Simulation summary

[r2SCAN meta-GGA] NbGa (Cmcm): ΔEf = -0.42 eV per atom